DFT results

hybrid DFT (HSE06) predicts that orthorhombic RePt₂ (space group Cmcm) has a V/N of 14.7 Å^3/atom.